First-principles data

Task: estimate the DFT (PBEsol) result for an aluminum-for-manganese substitution in tetragonal CsMnAs in #129 (substitution level 1/8) (remark: doubtful: the cell's symmetry or starting geometry may have kept it from a lower structure).
Answer: DOS within ~0.4 eV of E$_{F}$ 0.372 states/eV per atom, spin polarization around the Fermi energy 9.02 % and total magnetic moment per cell 5.059 μ_B

Task: estimate the rVV10 result for trigonal Zr$_{3}$S$_{2}$Te$_{4}$ in #156.
Answer: DOS within ~0.4 eV of E$_{F}$ 0.330 states/eV per atom, G$_{VRH}$ 18.64 GPa, E$_{VRH}$ 46.66 GPa, C11 81.55 GPa, C12 19.95 GPa and C13 13.63 GPa

Task: estimate the rVV10 result for a neutral vacancy on the bismuth sublattice (site 1 of 2) in tetragonal BaBi$_{4}$O$_{6}$Cl$_{2}$ in #139 (simulation box of 26 atoms).
Answer: DOS within ~0.4 eV of E$_{F}$ 0.824 states/eV per atom

Q: What does HISS give for trigonal Sc$_{2}$HfN$_{3}$ in #164?
A: The DOS within ~0.4 eV of E$_{F}$ is 0.143 states/eV per atom.

Task: estimate the r2SCAN+SOC result for a vanadium-for-titanium substitution in trigonal Zr$_{3}$Ti$_{3}$GeSi$_{2}$ in #157 (substitution level 1/9).
Answer: DOS within ~0.4 eV of E$_{F}$ 0.626 states/eV per atom

Task: estimate the WC result for a tantalum-for-titanium substitution in tetragonal Ti$_{4}$CrGa$_{3}$ in #139 (substitution level 1/16).
Answer: DOS within ~0.4 eV of E$_{F}$ 0.717 states/eV per atom

Q: What does DFT (PBEsol) give for fergusonite CeNbO$_{4}$?
A: The DOS within ~0.4 eV of E$_{F}$ is 1.348 states/eV per atom, the spin polarization around the Fermi energy is 71.12 % and the maximum site-projected spin moment is 0.736 μ_B.

Q: What does r2SCAN+D3(BJ)+SOC give for Cl substituting for C in Zr3AlC2 MAX phase in P63/mmc (1 in 12)?
A: The DOS within ~0.4 eV of E$_{F}$ is 0.324 states/eV per atom.